Calculated properties

Formula, Symmetry, Case, Theory, Remark, Electron effective mass [m_0]
Hf₂TiSiO₈, P2/m, P = 6 GPa, MS-B86bl, doubtful, 1.28
RbLaO2, R-3m, -, MS2, -, 0.68
BaSrS₂O₈, P3̄m1, -, LMBJ, -, 0.86
In₄SiC₄, P6₃mc, -, TASK, doubtful: the gap is so narrow that the bands may be inverted, 0.06